Calculated properties

[PBEsol + transition-state theory with r2SCAN vibrations] cobalt monosilicide [P2₁3], off-stoichiometric, +0.2 at.% Si (remark: the same calculation in r2SCAN missed its lab check on diffusion in compounds; a lower path may exist): Arrhenius activation energy at 300 °C of the net-transport (not tracer) diffusivity of Si = 4.29 eV
[rev-vdW-DF2] substitutional W at the Ti site 1.3 Å below the Al-terminated γ-TiAl(110) surface, (hkl) based on the 4-atom cell (remark: this method missed its lab check on pure metals): substitution energy (W taken from solid W, Ti returned to solid Ti) = 0.73 eV, segregation energy (from the like site 4.2 Å deep, negative if this site is favored) = 0.06 eV
[transition-state theory on optB88-vdW//r2SCAN+rVV10] β-Si₃N₄(0001) surface with OH and NH densities of 6.0 and 6.0 nm⁻², respectively, reaction O-H* + MoO2Br2 → O-MoO2Br* + HBr, lateral cell area 1.50 nm², under 10 Pa of gas (remark: r2SCAN+rVV10 missed its lab check on sticking probabilities; the slab has a lower form): log10 of the net rate per site in s⁻¹, ignoring competing reactions (150 °C) = -1.6, log10 of the net rate per site in s⁻¹, ignoring competing reactions (250 °C) = -1.4, log10 of the net rate per site in s⁻¹, ignoring competing reactions (350 °C) = -1.3, log10 of the net rate per site in s⁻¹, ignoring competing reactions (450 °C) = -1.1
[GGA-PBEsol] Hf₀.₅Zr₀.₅O₂ (Pca2₁) doped with Ce at 6.25% of the cation sublattice, (111) film with εxx = εyy = -1% in the film plane, one Hf₁₅Zr₁₅Ce₂O₆₄ SQS supercell, homogeneous reversal via space group Pbcm, O atoms traversing the cation planes (remark: the same calculation in r2SCAN+rVV10 missed its lab check; real films switch at far lower fields): intrinsic coercive field from the path's steepest slope (forward) = 16.9 MV/cm, intrinsic coercive field from the path's steepest slope (backward) = 16.8 MV/cm
[r2SCAN+rVV10] clean molybdenum (110) surface, inhibitor layer of acetic acid (bound by AcOH → C2H3O* + O* + ½ H2), inhibitor coverage 0.7 nm⁻² (molecules), 1.54 nm² cell (remark: the first product reacted further): fraction of the surface covered by the molecules' van der Waals spheres = 0.15, diameter of the widest opening = 9.5 Å, mean height of the molecules' top atoms above the surface = 3.5 Å
[ωB97M-V//ωB97X-D3(BJ)] gas-phase dissociation GaMe2(acac)⁺ → GaMe2 + acac⁺ (rearranged), acac: acetylacetonato (remark: not checked against measurements): dissociation energy at 0 K = 4.76 eV
[r2SCAN + Landauer transport] Σ11 (110) twist grain boundary in fcc Al (remark: this method missed its lab check): specific resistance = 0.443 fΩ m², mean electron reflection probability = 37.7 %, Landauer conductance per area = 0.8514 ×10¹⁵ S/m²
[r2SCAN with semicore states] a-InZnO (In:Zn = 1:5), O atom (bonded to 4 Zn at 1.89 to 2.28 Å), quenched, defect-free, sample ID 2 (remark: such values missed their lab check; a learned potential made the glass): quadrupole coupling C_Q of ¹⁷O = -2.71 MHz